{"compound": "In4Al4As5Sb3", "space_group": "Cm", "method": "r2SCAN+D4+SOC", "calculated largest energy gap near the Fermi level [eV]": 0.337, "calculated HOMO-LUMO gap [eV]": 0.337}
{"compound": "Rb2CuCl2Br2", "space_group": "Cmce", "system": "(001) facet, 7.1 Å thick layer", "method": "DFT (LDA)", "remark": "doubtful: it includes the strain energy of another functional's geometry", "surface energy σ [J/m^2]": 0.2}